- Mg₃Al₂P₄ (C2/c, monoclinic), at 6 GPa: DD-PBE0 calculated smallest direct gap 1.934 eV, median energy of the optical transitions 5.208 eV
- Na2AgCoCl6 (P-3m1): PET-OMat-S (machine-learned potential) lowest optical phonon at the zone centre (negative if imaginary) -77.07 cm⁻¹
- LaPdSb₂ (P4/nmm, tetragonal): r2SCAN density of states within about 0.4 eV of the Fermi level 0.561 states/eV per atom
- Ca₂LaPt₂PdGa₃ (Amm2, orthorhombic): PBEsol density of states within about 0.2 eV of the Fermi level 0.547 states/eV per atom